Relaxed structures from a DFT study of the gas-phase protolysis RuOF4 + HCOOH → RuO(HCOO)F3 + HF

They can include metastable forms and fragments. Learned potentials proposed many of the starting structures.

A free molecule (1 C, 3 F, 1 H, 3 O and 1 Ru atoms, singlet), relaxed in ωB97X-D3(BJ):
9
pbc="F F F"
Ru -0.626 -0.648 -0.097
F 0.752 -1.604 -0.892
F -1.484 0.231 1.295
F -0.77 -2.107 0.981
O -1.702 -0.571 -1.261
O 0.09 1.163 -0.883
C 0.996 1.217 -0.003
H 1.716 2.05 0.036
O 1.027 0.269 0.824

A free molecule (1 C, 3 F, 1 H, 3 O and 1 Ru atoms, triplet), relaxed in ωB97X-D3(BJ):
9
pbc="F F F"
Ru -0.005 -0.462 -0.759
F -1.545 -0.721 -1.657
F -0.36 -1.943 0.302
F 0.233 1.173 -1.604
O 1.254 -1.173 -1.53
O -1.02 0.697 0.819
C 0.091 0.814 1.36
H 0.262 1.355 2.304
O 1.091 0.26 0.764

The reactants' complex (1 C, 4 F, 2 H, 3 O and 1 Ru atoms, singlet), relaxed in ωB97X-D3(BJ):
11
pbc="F F F"
Ru -0.473 -1.063 -0.368
F -0.518 0.315 -1.592
F -1.627 0.159 0.617
F -1.965 -1.886 -1.004
F 0.49 -2.001 -1.632
O -0.052 -1.857 0.952
O 1.265 0.075 0.12
C 1.219 1.238 0.548
H 2.163 1.794 0.662
O 0.17 1.895 0.898
H -0.67 1.332 0.8
